Calculated properties

β-phase ZrF₄(100), ligand transfer F* + CH3COOH → CH3COO* + HF, which hands CH3COO to a top Zr atom (originally bonded to 6 F), simulation cell with a 1.54 nm² cross-section parallel to the surface
functional: transition-state theory on ωB97M-V//r2SCAN+rVV10
remark: r2SCAN+rVV10 missed its lab check on barriers; a lower path may exist; the products lie above the transition state
log10 k (k in s⁻¹) at 150 °C, starting from the adsorbed state: 0.0
log10 k (k in s⁻¹) at 250 °C, starting from the adsorbed state: 2.4
log10 k (k in s⁻¹) at 350 °C, starting from the adsorbed state: 4.1

H/In₀.₂₅Ga₀.₇₅N(0001), reaction H* + H* → H2(g) (recombinative desorption) at two neighbouring top atoms (Ga-H and Ga-H), 0.75 ML H coverage, 1.11 nm² surface cell
functional: transition-state theory on RPBE//r2SCAN+rVV10
remark: r2SCAN+rVV10 missed its lab check on barriers; one random arrangement of the alloy
log₁₀ of the first-order rate constant for barrier crossing at 700 °C, in s⁻¹: 3.6
log₁₀ of the first-order rate constant for barrier crossing at 900 °C, in s⁻¹: 5.5
log₁₀ of the first-order rate constant for barrier crossing at 1100 °C, in s⁻¹: 6.9

a-Si₃N₄ (NH₂ areal density = 4.3 nm⁻², NH areal density = 4.3 nm⁻²), etch step (*N)3Si(NH2) + HF(g) + H2O(g) → (*N)2SiF(NH2) + *NH + H2O(g) (HF breaking the Si-N back bond, with H2O as the proton's relay), Si site with initial Si-N bond lengths of 1.72, 1.75, 1.77 and 1.77 Å, cleavage of the 1.77 Å bond, 1.16 nm² surface cell
functional: transition-state theory on rev-vdW-DF2//r2SCAN+rVV10
remark: r2SCAN+rVV10 missed its lab check on barriers; a higher saddle may lie on the way; a lower path may exist; a proton is already shared or passed in the adsorbed state; its edge-sharing tetrahedra may be unusually reactive; one patch of a glass that a learned potential made; one site of one small amorphous model; the surface is metastable, as it has a lower form
log₁₀ of the surface reaction rate constant k (s⁻¹) from the adsorbed state at 25 °C: -19.7
log₁₀ of the surface reaction rate constant k (s⁻¹) from the adsorbed state at 250 °C: -5.6
log₁₀ of the surface reaction rate constant k (s⁻¹) from the adsorbed state at 600 °C: 1.9

α-cristobalite SiO2(101) with 4.9 single silanols per nm², etch step (*NH)Si(CH3)3 + HF(g) → *NH2 + SiF(CH3)3(g) (HF breaking the last Si-N back bond), 1.63 nm² cell
functional: transition-state theory on HSE06-D3(BJ)//r2SCAN+rVV10 with a CCSD(T) cluster correction
remark: r2SCAN+rVV10 missed its lab check on barriers; a higher saddle may lie on the way; the saddle covers only a later part of the step; this method's largest rise lies between other states
log₁₀ of the surface reaction rate constant k (s⁻¹) from the adsorbed state at 25 °C: 3.3
log₁₀ of the surface reaction rate constant k (s⁻¹) from the adsorbed state at 250 °C: 7.3
log₁₀ of the surface reaction rate constant k (s⁻¹) from the adsorbed state at 600 °C: 9.5

clean GaP(110) surface, etch step *PH2 + *PH → *P + PH3(g) (PH3 forming from PH2 and a neighbouring PH; once the site has reacted with 3 HF), computational cell spanning 1.25 nm² in the surface plane
functional: transition-state theory on HSE06-D3(BJ)//r2SCAN+rVV10
remark: not checked against measurements; the initial surface may have a lower form; the products lie above the transition state
base-10 logarithm of the rate constant k (s⁻¹) for crossing the activation barrier at 25 °C: 0.3
base-10 logarithm of the rate constant k (s⁻¹) for crossing the activation barrier at 250 °C: 5.8
base-10 logarithm of the rate constant k (s⁻¹) for crossing the activation barrier at 600 °C: 8.8

otherwise clean InP(001)-(2×4) with mixed dimers, reaction AsH2C(CH3)3(g) + Cl* → AsHC(CH3)3* + HCl(g) (exchange with a surface group; the molecule's H atom bonds to the surface group's Cl atom, and the rest of the molecule stays on the surface) at a surface In atom, hydrogen attached to an adjacent phosphorus atom, in-plane cell area 2.77 nm²
functional: transition-state theory on HSE06-D3(BJ)//r2SCAN+rVV10
remark: not checked against measurements; a higher saddle may lie on the way; the barrier may be largely the molecule's release from another site; the products lie above the transition state
log10 k for the surface reaction of the adsorbed reactant (k in s⁻¹, 400 °C): -1.1
log10 k for the surface reaction of the adsorbed reactant (k in s⁻¹, 550 °C): 1.4
log10 k for the surface reaction of the adsorbed reactant (k in s⁻¹, 700 °C): 3.1

Cu(111) clean surface, reaction Ta(NMe2)5 → Ta(NMe2)4* + NMe2* (dissociative adsorption), cell cross-section 0.88 nm² parallel to the surface
functional: transition-state theory on rev-vdW-DF2//r2SCAN+rVV10
remark: r2SCAN+rVV10 missed its lab check on barriers; crowded by its periodic images
log10 k (s⁻¹) for barrier crossing from the adsorbed state, 100 °C: -5.5
log10 k (s⁻¹) for barrier crossing from the adsorbed state, 200 °C: -1.6
log10 k (s⁻¹) for barrier crossing from the adsorbed state, 300 °C: 1.0
log10 k (s⁻¹) for barrier crossing from the adsorbed state, 400 °C: 2.8

Ge(111) surface with each topmost Ge atom bonded to one H atom, etch step (*Ge)SiH2Cl + HF(g) + H2O(g) → *GeH + H2O(g) + SiH2ClF(g) (HF breaking the last Si-Ge back bond, with H2O as the proton's relay), computational cell spanning 1.25 nm² in the surface plane
functional: transition-state theory on HSE06-D3(BJ)//r2SCAN+rVV10
remark: r2SCAN+rVV10 missed its lab check on barriers
log₁₀ of the surface reaction rate constant k (s⁻¹) from the adsorbed state at 25 °C: -7.6
log₁₀ of the surface reaction rate constant k (s⁻¹) from the adsorbed state at 250 °C: -0.4
log₁₀ of the surface reaction rate constant k (s⁻¹) from the adsorbed state at 600 °C: 3.3

pristine bixbyite In₂O₃(111) surface, ligand transfer O* + SOBr2 → O-SOBr* + Br*, which hands Br to a top In atom (originally bonded to 5 O), simulation cell with a 1.78 nm² cross-section parallel to the surface
functional: transition-state theory on HSE06-D3(BJ)//r2SCAN+rVV10
remark: not checked against measurements; the barrier may be largely the molecule's release from another site
log10 k (k in s⁻¹) at 150 °C, starting from the adsorbed state: 6.6
log10 k (k in s⁻¹) at 250 °C, starting from the adsorbed state: 7.8
log10 k (k in s⁻¹) at 350 °C, starting from the adsorbed state: 8.6

AlN(101̄0), outermost Al atoms each bonded to one OH, outermost N atoms each bonded to one H, reaction O-H* + Si2Cl6 → O-Si(SiCl3)Cl2* + HCl (first ligand exchange; SiCl3 = trichlorosilyl), cell cross-section 0.93 nm² parallel to the surface
functional: transition-state theory on HSE06-D3(BJ)//r2SCAN+rVV10
remark: r2SCAN+rVV10 missed its lab check on barriers; a barrierless path may exist; a lower path may exist
log10 k (s⁻¹) for barrier crossing from the adsorbed state, 300 °C: 8.0
log10 k (s⁻¹) for barrier crossing from the adsorbed state, 400 °C: 8.5

amorphous Al2O3 with 7.2 F per nm², etch step HF(g) → F (on 1 Al) + H (on 1 O), with the surface's O-Al and O-Al parted (HF splitting its H-F bond, starting over Al and O), 1.11 nm² cell
functional: transition-state theory on rev-vdW-DF2//r2SCAN+rVV10
remark: not checked against measurements; one patch of a glass that a learned potential made; the surface is metastable, as it has a lower form
log₁₀ of the surface reaction rate constant k (s⁻¹) from the adsorbed state at 25 °C: 6.4
log₁₀ of the surface reaction rate constant k (s⁻¹) from the adsorbed state at 250 °C: 9.3
log₁₀ of the surface reaction rate constant k (s⁻¹) from the adsorbed state at 600 °C: 10.8

Si(110) surface with each topmost Si atom bonded to one H atom, etch step (*Si)(*SiH)2SiF + HF(g) + H2O(g) → (*Si)(*SiH)SiF2 + *SiH2 + H2O(g) (HF breaking the Si-Si chain bond, with H2O as the proton's relay), computational cell spanning 1.25 nm² in the surface plane
functional: transition-state theory on HSE06-D3(BJ)//r2SCAN+rVV10
remark: r2SCAN+rVV10 missed its lab check on barriers; a lower path may exist
log₁₀ of the surface reaction rate constant k (s⁻¹) from the adsorbed state at 25 °C: -22.0
log₁₀ of the surface reaction rate constant k (s⁻¹) from the adsorbed state at 250 °C: -7.8
log₁₀ of the surface reaction rate constant k (s⁻¹) from the adsorbed state at 600 °C: -0.3

zinc-blende ZnS(110) with one H₂S per top-layer Zn, one third dissociated into SH and H, etch step *Zn + *SH + HCl(g) + H2O(g) → *Zn-Cl + H2O(g) + H2S(g) (HCl turning SH into H2S, with H2O as the proton's relay), simulation cell with a 1.22 nm² cross-section parallel to the surface
functional: transition-state theory on r2SCAN+rVV10
remark: not checked against measurements; the reference surface relaxed to a lower form
log10 k (k in s⁻¹) at 25 °C, starting from the adsorbed state: 2.8
log10 k (k in s⁻¹) at 250 °C, starting from the adsorbed state: 7.6
log10 k (k in s⁻¹) at 600 °C, starting from the adsorbed state: 10.2

otherwise clean InSb(110) surface, reaction CH3* + H* → CH4(g) (recombinative desorption) at two top atoms that face each other across a trough (In-CH3 and Sb-H), cell cross-section 1.80 nm² parallel to the surface
functional: transition-state theory on r2SCAN+rVV10
remark: this method missed its lab check on barriers
log₁₀ of the first-order rate constant for barrier crossing at 300 °C, in s⁻¹: 5.1
log₁₀ of the first-order rate constant for barrier crossing at 400 °C, in s⁻¹: 6.1
log₁₀ of the first-order rate constant for barrier crossing at 500 °C, in s⁻¹: 6.9

otherwise clean InN(11-20), reaction H* + H* → H2(g) (recombinative desorption) at two bonded surface atoms (In-H and N-H), 1.40 nm² cell
functional: transition-state theory on RPBE//r2SCAN+rVV10
remark: r2SCAN+rVV10 missed its lab check on barriers
log₁₀ of the first-order rate constant for barrier crossing at 400 °C, in s⁻¹: -1.1
log₁₀ of the first-order rate constant for barrier crossing at 550 °C, in s⁻¹: 1.5
log₁₀ of the first-order rate constant for barrier crossing at 700 °C, in s⁻¹: 3.3

monoclinic HfO₂(1̄11) with hydroxyl coverages of 2.3 OH/nm² (terminal) and 2.3 OH/nm² (bridging), reaction O-H* + O-AlMe(OiPr)* → (O)2Al(OiPr)* + CH4 (later ligand exchange; following O-H* + AlMe2(OiPr) → O-AlMe(OiPr)* + CH4; the grafted Al is bonded to one O and one OH of the surface), cell cross-section 1.31 nm² parallel to the surface
functional: transition-state theory on RPBE//r2SCAN+rVV10
remark: r2SCAN+rVV10 missed its lab check on barriers
log₁₀ of the first-order rate constant for barrier crossing at 100 °C, in s⁻¹: -9.2
log₁₀ of the first-order rate constant for barrier crossing at 200 °C, in s⁻¹: -4.5
log₁₀ of the first-order rate constant for barrier crossing at 300 °C, in s⁻¹: -1.5
log₁₀ of the first-order rate constant for barrier crossing at 400 °C, in s⁻¹: 0.7

hydroxylated MgO(111), with 13.1 bridging OH per nm², reaction O-H* + ZnEt2 → O-ZnEt* + C2H6 (first ligand exchange), calculated in a cell of 0.91 square nanometers
functional: transition-state theory on rev-vdW-DF2//r2SCAN+rVV10
remark: r2SCAN+rVV10 missed its lab check on barriers
log10 k for the surface reaction of the adsorbed reactant (k in s⁻¹, 100 °C): 4.2
log10 k for the surface reaction of the adsorbed reactant (k in s⁻¹, 200 °C): 6.0
log10 k for the surface reaction of the adsorbed reactant (k in s⁻¹, 300 °C): 7.2
log10 k for the surface reaction of the adsorbed reactant (k in s⁻¹, 400 °C): 8.0

otherwise hydrogen-terminated 4H-SiC(112̄0) surface, reaction CH3* + H* → CH2* + H2(g) (elimination from an adsorbed fragment; the group's H leaves with the other site's H) at two bonded surface atoms (Si-CH3 and C-H), calculated in a cell of 1.07 square nanometers
functional: transition-state theory on RPBE//r2SCAN+rVV10
remark: not checked against measurements
base-10 logarithm of the rate constant in s⁻¹ for crossing the activation barrier at 1100 °C: -0.8
base-10 logarithm of the rate constant in s⁻¹ for crossing the activation barrier at 1350 °C: 1.7
base-10 logarithm of the rate constant in s⁻¹ for crossing the activation barrier at 1600 °C: 3.4

H-covered 2×2 GaN(0001) with adsorbed N adatoms, reaction Ga(CH3)3(g) + H* → Ga(CH3)2* + CH4(g) (exchange with a surface group; the molecule's C atom bonds to the surface group's H atom, and the rest of the molecule stays on the surface) at a surface N adatom, cell cross-section 1.05 nm² parallel to the surface
functional: transition-state theory on rev-vdW-DF2//r2SCAN+rVV10
remark: not checked against measurements; a lower path may exist
log10 k (s⁻¹) for barrier crossing from the adsorbed state, 700 °C: 8.4
log10 k (s⁻¹) for barrier crossing from the adsorbed state, 900 °C: 9.2

otherwise H-covered Si(001)-2×1, reaction F* + H* → HF(g) (recombinative desorption) at facing atoms of two dimer rows (Ge-F and Ge-H), 2.36 nm² cell
functional: transition-state theory on rev-vdW-DF2//r2SCAN+rVV10
remark: r2SCAN+rVV10 missed its lab check on barriers; a state with two lone dangling bonds may have a lower, spin-polarized form
base-10 logarithm of the rate constant in s⁻¹ for crossing the activation barrier at 400 °C: 0.3
base-10 logarithm of the rate constant in s⁻¹ for crossing the activation barrier at 600 °C: 3.3
base-10 logarithm of the rate constant in s⁻¹ for crossing the activation barrier at 800 °C: 5.2
base-10 logarithm of the rate constant in s⁻¹ for crossing the activation barrier at 1000 °C: 6.5

LaF₃(0001) facet, ligand transfer F* + TiCl4 → Cl* + TiFCl3, which hands Cl to a top La atom (originally bonded to 9 F; already with 2 Cl in place of as many F), simulation cell with a 1.33 nm² cross-section parallel to the surface
functional: transition-state theory on ωB97M-V//r2SCAN+rVV10
remark: r2SCAN+rVV10 missed its lab check on barriers; a higher saddle may lie on the way; other bonds change too; the products lie above the transition state
log10 k (k in s⁻¹) at 150 °C, starting from the adsorbed state: 9.9
log10 k (k in s⁻¹) at 250 °C, starting from the adsorbed state: 10.5
log10 k (k in s⁻¹) at 350 °C, starting from the adsorbed state: 10.9

bare β-Mo2N(001), etch step *NH + HBr(g) → Br (on 3 Mo) + *NH-H (HBr splitting its H-Br bond; once the site has reacted with 1 HBr), 1.44 nm² cell
functional: transition-state theory on RPBE//r2SCAN+rVV10
remark: not checked against measurements; a barrierless path may exist; a higher saddle may lie on the way; a lower path may exist; its electronic state is in doubt; r2SCAN+rVV10's magnetism here may be an artefact; the saddle covers only a later part of the step; the surface is metastable, as it has a lower form
log10(k/s⁻¹) from the start of the reaction path at 25 °C: -11.2
log10(k/s⁻¹) from the start of the reaction path at 250 °C: -0.8
log10(k/s⁻¹) from the start of the reaction path at 600 °C: 4.8

hydroxylated anatase TiO2(001), with 4.7 terminal OH per nm², reaction O-H* + O-Ti(OMe)3* → (O)2Ti(OMe)2* + MeOH (later ligand exchange; following O-H* + Ti(OMe)4 → O-Ti(OMe)3* + MeOH; the grafted Ti is bonded to one O and one OH of the surface), 1.28 nm² cell
functional: transition-state theory on ωB97M-V//r2SCAN+rVV10
remark: r2SCAN+rVV10 missed its lab check on barriers; may be largely strain; the products lie above the transition state
log₁₀ of the first-order rate constant for barrier crossing at 100 °C, in s⁻¹: 1.7
log₁₀ of the first-order rate constant for barrier crossing at 200 °C, in s⁻¹: 3.8
log₁₀ of the first-order rate constant for barrier crossing at 300 °C, in s⁻¹: 5.2
log₁₀ of the first-order rate constant for barrier crossing at 400 °C, in s⁻¹: 6.2

amorphous Ta2O5 with 4.7 OH per nm², etch step *Ta + *OH + HF(g) + HF(g) → *Ta-F + HF(g) + H2O(g) (HF turning OH into H2O, with a second HF as the proton's relay), at a site with one Ta that starts bonded to O at 1.88, O at 1.89, O at 1.90, O at 1.91 and O at 2.05 Å, 1.27 nm² cell
functional: transition-state theory on rev-vdW-DF2//r2SCAN+rVV10
remark: not checked against measurements; a barrierless path may exist; a higher saddle may lie on the way; a lower path may exist; one patch of a glass that a learned potential made; the products lie above the transition state; the surface is metastable, as it has a lower form
log₁₀ of the surface reaction rate constant k (s⁻¹) from the adsorbed state at 25 °C: 3.8
log₁₀ of the surface reaction rate constant k (s⁻¹) from the adsorbed state at 250 °C: 7.7
log₁₀ of the surface reaction rate constant k (s⁻¹) from the adsorbed state at 600 °C: 9.9

hydroxylated β-Ga₂O₃(010) with 5.8 terminal and 5.8 bridging OH/nm², reaction O-H* + GaMe2(OiPr) → O-GaMe(OiPr)* + CH4 (first ligand exchange), cell cross-section 1.37 nm² parallel to the surface
functional: transition-state theory on HSE06-D3(BJ)//r2SCAN+rVV10
remark: r2SCAN+rVV10 missed its lab check on barriers; a higher saddle may lie on the way; other bonds change too
log10 k (s⁻¹) for barrier crossing from the adsorbed state, 100 °C: -5.4
log10 k (s⁻¹) for barrier crossing from the adsorbed state, 200 °C: -1.6
log10 k (s⁻¹) for barrier crossing from the adsorbed state, 300 °C: 0.8
log10 k (s⁻¹) for barrier crossing from the adsorbed state, 400 °C: 2.6

amorphous Si₂N₂O surface with 1.7 NH₂/nm², 3.4 OH/nm² and 3.4 NH/nm², etch step (*O)SiF3 + HCl(g) → *OH + SiClF3(g) (HCl breaking the last Si-O back bond; once the site has reacted with 2 HF; the site also has a dative bond to *NH2), at the Si initially bonded to F at 1.64, 1.64 and 1.67 Å, N at 1.75 Å and O at 1.77 Å, breaking its 1.77 Å bond, 1.18 nm² cell
functional: transition-state theory on rev-vdW-DF2//r2SCAN+rVV10
remark: r2SCAN+rVV10 missed its lab check on barriers; a higher saddle may lie on the way; a proton is already shared or passed in the adsorbed state; its edge-sharing tetrahedra may be unusually reactive; one patch of a glass that a learned potential made; one site of one small amorphous model; other bonds change too; the reference surface relaxed to a lower form; the surface is metastable, as it has a lower form
log₁₀ of the surface reaction rate constant k (s⁻¹) from the adsorbed state at 25 °C: -30.7
log₁₀ of the surface reaction rate constant k (s⁻¹) from the adsorbed state at 250 °C: -11.8
log₁₀ of the surface reaction rate constant k (s⁻¹) from the adsorbed state at 600 °C: -1.7

otherwise clean GaAs(110) surface, reaction C2H5* + H* → C2H6(g) (recombinative desorption) at two bonded surface atoms (Ga-C2H5 and As-H), cell cross-section 1.35 nm² parallel to the surface
functional: transition-state theory on RPBE//r2SCAN+rVV10
remark: r2SCAN+rVV10 missed its lab check on barriers; a higher saddle may lie on the way
log₁₀ of the first-order rate constant for barrier crossing at 400 °C, in s⁻¹: 2.6
log₁₀ of the first-order rate constant for barrier crossing at 550 °C, in s⁻¹: 4.5
log₁₀ of the first-order rate constant for barrier crossing at 700 °C, in s⁻¹: 5.8

unterminated amorphous InGaZnO₄, reaction TiCl4 → TiCl3* + Cl* (dissociative adsorption), calculated in a cell of 1.16 square nanometers
functional: transition-state theory on RPBE//r2SCAN+rVV10
remark: r2SCAN+rVV10 missed its lab check on barriers; a lower path may exist; one patch of a glass that a learned potential made
log10 k for the surface reaction of the adsorbed reactant (k in s⁻¹, 100 °C): 9.5
log10 k for the surface reaction of the adsorbed reactant (k in s⁻¹, 200 °C): 10.1
log10 k for the surface reaction of the adsorbed reactant (k in s⁻¹, 300 °C): 10.5
log10 k for the surface reaction of the adsorbed reactant (k in s⁻¹, 400 °C): 10.8

hydroxylated wurtzite ZnO(101̄0) with 3.0 singly coordinated (terminal) OH, 3.0 bridging OH and 3.0 H₂O per nm², reaction O-H* + Si2Cl6 → O-Si(SiCl3)Cl2* + HCl (first ligand exchange; SiCl3 = trichlorosilyl), cell cross-section 1.34 nm² parallel to the surface
functional: transition-state theory on rev-vdW-DF2//r2SCAN+rVV10
remark: r2SCAN+rVV10 missed its lab check on barriers; a barrierless path may exist; a lower path may exist; a more strongly bound state lies off this path
log10 k (s⁻¹) for barrier crossing from the adsorbed state, 100 °C: 7.3
log10 k (s⁻¹) for barrier crossing from the adsorbed state, 200 °C: 8.5
log10 k (s⁻¹) for barrier crossing from the adsorbed state, 300 °C: 9.2
log10 k (s⁻¹) for barrier crossing from the adsorbed state, 400 °C: 9.7